Boltzmann equation in the hybrid HSE06 run on monoclinic GaAl₂N₃ (Cm) finished: share of the lattice thermal conductivity that is tunnelling between modes at 300 K by the Boltzmann equation in HSE06 = 0.10 %, ratio of the best direction's lattice thermal conductivity to the worst's at 300 K by the Boltzmann equation in HSE06 = 1.48, lattice thermal conductivity in its worst direction at 300 K by the Boltzmann equation in HSE06 = 104.59 W/(m K), mean width of the phonons, as a share of their frequency, at 300 K by the Boltzmann equation in HSE06 = 0.27 %, mean lattice thermal conductivity in HSE06 at 300 K = 129.16 W/(m K)
r²SCAN+rVV10 run on (010) orthorhombic Ba₃Bi₅ surface (Fdd2) finished: surface energy = 0.52 J/m2
strained cells' levels (r²SCAN, without spin-orbit coupling) run on monoclinic CsInI₂ (P2₁/c) finished: electrons' deformation potential = 1.8 eV
full matrix elements in PBEsol, on HSE06's bands run on tetragonal Cu₂GaAlTe₄ (I4̄) (remark: not converged) finished: electron mobility from full matrix elements = 690 cm²/(V s)